{"compound": "hexagonal InGaSeTe", "space_group": "P6̄m2", "system": "phosphorus atom occupying a tellurium lattice site, 1 in 8", "method": "PBE+D3(BJ)", "a [Å]": 4.044, "unit-cell parameter c [Å]": 16.51, "average nearest-neighbor distance at the 3-coordinate dopant site [Å]": 2.358, "ΔV_atom/V_atom [%]": -2.393}